{"compound": "Li2CuCl4", "space_group": "C2/m", "method": "r²SCAN+U", "magnetization M [μB per atom]": 0.0}